- FeCo$_2$ (I4/mmm): PBEsol ρ$_{el}$-ph (T = 300 K, lowest-resistivity direction) 2.53 μΩ-cm, mean spin polarisation of the phonon-limited current 91 %, absolute value of the average spin polarisation of the phonon-limited current 91 %, max. current spin polarization P$_{max}$ over all directions (e–ph scattering only) 93 %
- CdFeCl$_4$ (P$\bar{4}$2c): r2SCAN+U (remark: the magnetic order is undecided) maximum on-site magnetic moment 3.52 μB, μ$_{0M}$ 0.27 T, E(lowest non-FM order) − E(FM) 0.0 meV per magnetic atom
- NaB$_2$AsO$_6$ (R$\bar{3}$): a learned potential, on a structure that the potential relaxed and DFT didn't volume of the MLFF-optimized structure without DFT optimization 9.54 Å^3/atom, E$_f$ (MLIP energy and geometry, not DFT-relaxed) -2.211 eV per atom, energy relative to competing phases from a machine-learning potential, on a geometry optimized with the potential but not with DFT 34 meV atom⁻¹
- BiRe$_2$O$_6$ (C2/c): PBE density 9.97 g cm⁻³, energy above the lowest-energy combination of other phases 25 meV atom⁻¹, atomisation energy per atom 5.57 eV per atom, DOS at E$_F$ 0.27 per eV per atom
- Cs2NaLaP2 (P-4m2): HSE06 calculated bandgap 2.2 eV
- MgSiF$_6$ (P312): r2SCAN volume 11 Å^3/atom
- RaSrI$_4$ (Pmn2$_1$): HSEsol calculated bandgap 4.2 eV
- FeRhIr (P4mm): r2SCAN net magnetic moment μ 0.0 μ_B/atom